Calculated properties

Q: What does r2SCAN+rVV10 give for P63/mmc Zr(0001) on P6/mmm YB2(10-11)?
A: The ideal work of separation is 3.12 J m⁻², the minimum interfacial distance is 2.45 Å and the interfacial contact potential is 1.10 eV.

Q: What does r2SCAN+rVV10 give for VTc(100) [Pm-3m] grown on AuSn4(010) [Ccce]?
A: The ideal work of separation is 3.50 J m⁻², the minimum interfacial distance is 2.78 Å and the interfacial contact potential is -0.313 eV.

Q: What does r2SCAN+rVV10 give for P6/mmm TaB2(0001) on P-3m1 PtS2(0001) (remark: this method failed a lab check: work of separation)?
A: The ideal work of separation is 2.68 J m⁻².

Task: estimate the r2SCAN+rVV10 result for Cr2AlC(0001) [P63/mmc] grown on LaN(100) [Fm-3m] (remark: this method failed a lab check: work of separation).
Answer: ideal work of separation 2.29 J m⁻²